DFT results

At the HSE12 level, Mg3La2YAg3 [Amm2] (remark: doubtful: it includes the strain energy of another functional's geometry) shows an energy of mixing from MgLaAg and MgYAg in the P-62m structure of 3.519 meV/atom.